First-principles data

compound	symmetry	functional	result
Mg₃Cd₂HgTe₆	Cm, #8	r²SCAN	lattice constant a 17.05 Å; lattice constant b 4.612 Å; lattice constant c 10.96 Å
TiTaW2	P4mm	r²SCAN	lattice constant a 3.175 Å; lattice constant c 6.559 Å